| Formula | Method | Remark | Transition-state energy relative to the adsorbed reactant [eV] |
|---|---|---|---|
| SiClCH₃* dissociation to CH₃* + SiCl* over the Ru/Si-terminated CsCl-type RuSi(110) slab | r2SCAN+rVV10//rev-vdW-DF2 | the same calculation in rev-vdW-DF2 missed its lab check | 1.23 |